[DFT-r2SCAN] GePN3 [P21]: electronic dielectric permittivity ε_el (r2SCAN meta-GGA) = 4.36